DFT results

Q: What does optB88-vdW give for La3Ni2IrZn3 (P-6, #174) (remark: doubtful: it includes the strain energy of another functional's geometry)?
A: The enthalpy of mixing ΔH_mix from the P-62m end members LaIrZn and LaNiZn is -10.96 meV per atom.